Computed values

Calculations on C18H14ClN3O3 (space group P-1) with HSE06 yield a calculated band gap of 4.18 eV.

Calculations on trigonal Ac2SiCl2 (space group P-3m1) with HSE06 yield a calculated band gap of 1.00 eV.

With HSE06, we obtain for C32H16Cl2N8Sn (space group P-1) a calculated band gap of 1.30 eV.

Calculations on C4H12N12Na2O6 (space group C2/m) with HSE06 yield a calculated band gap of 3.34 eV.

With r2SCAN, we obtain for orthorhombic CaPtGa2 (space group Cmcm) a calculated band gap of 0.00 eV.

Calculations on monoclinic TlMnGeSe3 (space group P2_1/m) with HSE06 yield a calculated band gap of 0.00 eV.

Calculations on NiSbF (space group Pmn21) with HSE06 yield a calculated band gap of 0.00 eV.

Calculations on orthorhombic ordered Cs0.2K0.8Br (space group Immm) with HSE06 yield a calculated band gap of 5.56 eV.